Computed values

[r²SCAN+rVV10] F-covered AlN(0001) (3 F per 4 topmost Al), surface F atom (bonded to Al; accepting an H bond from N; 0.1 Å below the adsorbate-free surface's top heavy atom; F-Al 1.67 Å; one of 3 alike) beside intact adsorbed NH3, 1.00 nm⁻² coverage (remark: the slab has an unscreened polarization field; a bond of the surface opens): H···A distance as acceptor A in N–H···A = 1.94 Å